DFT results

Ir2Te3S (P63mc) was studied in r2SCAN+rVV10, where its mean atomic volume equals 23 Å3/atom.

Bi3GaMo2O12 (P-4) was studied in hybrid DFT (HSE06), where its calculated minimum vertical gap between the valence and conduction bands equals 3.64 eV.

In8Se7S5 (Imm2) was studied in r2SCAN+rVV10, where its E_form equals -0.7 eV/atom.

Within DFT (r2SCAN), the (11-24) surface of LaNiSnH2 (P63/mmc) (no spin) is found to have a workfunction of 3.7 eV.